## Ru(0001) slab with an ordered (2×2) overlayer of O adatoms in threefold hcp positions (¼ monolayer), surface Ru atom (bonded to 9 Ru, and to Cl of the adsorbate; 1.2 Å below the adsorbate-free surface's top heavy atom; one of 4 alike) beside reacted MoCl5 (split into Cl4Mo (on Ru) and Cl (on Ru)), adsorbed at a surface density of 0.99 × 10¹⁴ per cm²
r2SCAN+rVV10 results
remark: other products may be lower
shortest Ru-Ru bond distance: 2.57 Å
Ru-Ru bond length (max): 2.71 Å
length of the Ru-Cl bond to the adsorbed species: 2.46 Å